First-principles data

Within r²SCAN, CaRu2Si2 [Fddd, No. 70] is found to have an interband ε2 averaged over 800–2500 nm of 21. La4PdGa12 [Im-3m] was studied in r²SCAN, where its average Bader charge of La equals 1.31 e, its average Bader charge of Pd equals -0.75 e and its average Bader charge of Ga equals -0.37 e. Within r²SCAN, GaS4Sc2 [Fd-3m, No. 227] is found to have an interband ε2 at 0.5 eV of 10, an interband ε2 at 0.75 eV of 3.4, an interband ε2 at 1 eV of 6.2, an interband ε2 at 1.25 eV of 5.8, an interband ε2 at 1.5 eV of 1.5 and an interband ε2 at 2 eV of 0.81. Within r2SCAN+rVV10 shifted to the HSE06 gap, laurionite-type BaHIO is found to have a refractive index along the a axis at 589 nm of 1.91, a nb(589 nm) of 1.94 and an index of refraction along c at a wavelength of 589 nm of 1.90. O6PbSe2 [P21/c, No. 14] was studied in r²SCAN, where its average Bader charge of Pb equals 2.25 e, its average Bader charge of Se equals 2.13 e and its average Bader charge of O equals -1.08 e. LaYZn2As2O2 [P4mm] was studied in r²SCAN, where its G equals 33.5 GPa, its Young's modulus E equals 88.0 GPa, its transverse contraction ratio equals 0.31, its ρ equals 6.19 g cm⁻³, its modulus of hydrostatic compression equals 76.4 GPa and its universal anisotropic index equals 2.0. Within r²SCAN, PTc3 [I-42m, No. 121] is found to have a real permittivity ε′ at 633 nm of 1.5 and an imaginary permittivity ε″ at 633 nm of 39. Ag3PbF7 [Cm] was studied in r²SCAN, where its E above hull equals 29 meV atom⁻¹, its energy of cohesion equals 3.22 eV atom⁻¹, its ρ equals 6.75 g cm⁻³ and its ΔEf with SOC equals -1.588 eV atom⁻¹. Ac2RhSi3 [Fmmm, No. 69] was studied in r²SCAN, where its interband ε2 at 0.5 eV equals 46, its interband ε2 at 0.75 eV equals 31, its interband ε2 at 1 eV equals 23, its interband ε2 at 1.25 eV equals 16, its interband ε2 at 1.5 eV equals 15 and its interband ε2 at 2 eV equals 18. C12H7LaN2O7 [Cc, No. 9] was studied in r2SCAN+rVV10, where its atomic volume equals 10.2 Å³ per atom. Within r²SCAN, Ag2InS3 [Cc, No. 9] is found to have an atomic volume of 23.9 Å³ per atom. Ge3La2Pt4Zr [P-4m2, No. 115] was studied in r²SCAN, where its CIELAB lightness equals 71, its colour parameter a* equals 3, its b* equals -3 and its CIELAB chroma C* equals 4. C8H2O3Cl2 [C2/c, No. 15] was studied in r2SCAN+rVV10, where its average Bader charge of C equals 0.44 e, its average Bader charge of H equals 0.15 e, its average Bader charge of O equals -1.16 e and its average Bader charge of Cl equals -0.17 e. Au2Bi2Ga [C2/m, No. 12] was studied in r²SCAN, where its unscreened intraband plasma energy equals 5.15 eV, its minimum unscreened plasma energy over polarizations equals 4.31 eV, its energy of the lowest-lying plasmon equals 11.98 eV, its negative of the ratio of the real to the imaginary part of the permittivity at 633 nm equals 0.64, its fraction of incident sunlight absorbed by an opaque specimen equals 26 % and its visible transmittance T_vis at a film thickness of 10 nm equals 15 %. Within r2SCAN+U, Fe2LaO7Sr2 [I4/mmm, No. 139] is found to have a Fe atomic magnetic moment μ(Fe) of 3.73 μB. Within r2SCAN+U, MgO4V2 [Cm, No. 8] is found to have an elastic constant C44 of 62.8 GPa, an elastic constant C55 of 67.2 GPa, an elastic constant C66 of 68.1 GPa, an elastic constant C15 of -22.2 GPa, an elastic constant C25 of 25.8 GPa and an elastic constant C35 of -1.7 GPa. Ag2S3Si [C2/c, No. 15] was studied in r²SCAN, where its atomic volume equals 21.4 Å³ per atom. Within r2SCAN+U shifted to the HSE06 gap, FeH2O7P2 [C2/c, No. 15] is found to have a static refractive index n(0) of 1.63, an ε_inf of 2.67, a refractive index at a wavelength of 589 nm of 1.65, a long-wavelength birefringence of 0.079, a Δn at 589 nm of 0.082 and a reciprocal dispersive power of 69. Within r²SCAN, AgCTi3 [Pm-3m, No. 221] is found to have a Vzz(Ti) of -11.6 ×10²¹ V/m², an asymmetry parameter of the electric field gradient at Ti of 0.00, an unsigned quadrupole coupling constant (QCC) of Ti of 69.3 MHz, a highest Ti NQR frequency of 14.8 MHz, a Vzz(Ag) of 0.00 ×10²¹ V/m² and a Vzz(C) of 0.00 ×10²¹ V/m². RhRu3Sc4 [I4/mmm, No. 139] was studied in r²SCAN, where its R at λ = 450 nm equals 39 %, its R at λ = 550 nm equals 41 %, its R at λ = 633 nm equals 36 % and its R at λ = 650 nm equals 36 %. Within r²SCAN, As3PSc8Se4 [R-3m, No. 166] is found to have a real permittivity ε′ at 633 nm of 5.8 and an imaginary permittivity ε″ at 633 nm of 5.2. NaSn [I41/acd] was studied in r²SCAN, where its G equals 12.0 GPa, its Young's modulus E equals 29.7 GPa, its transverse contraction ratio equals 0.24, its ρ equals 3.96 g cm⁻³, its modulus of hydrostatic compression equals 19.3 GPa and its universal anisotropic index equals 0.12. AsNaO5Th [C2/c, No. 15] was studied in r²SCAN, where its occupation n_6d per Th atom equals 1.4, its occupied Th 6d band center relative to the valence band maximum equals -3.09 eV, its occupation n_5f per Th atom equals 0.7, its occupied Th 5f band center relative to the valence band maximum equals -1.80 eV, its occupation n_4s per As atom equals 0.5 and its occupied As 4s band center relative to the valence band maximum equals -8.65 eV. Within r²SCAN, CoNi [R-3m, No. 166] is found to have a ħω_p of 7.53 eV, a root-mean-square Fermi velocity of 4.80 ×10⁵ m/s, a λ × ρ0 of 5.06 ×10⁻¹⁶ Ω m², a min. plasma freq. of 6.76 eV, a plasma frequency along the direction where it is highest of 7.89 eV and a product of resistivity and electron mean free path along the most favourable axis of 4.37 ×10⁻¹⁶ Ω m².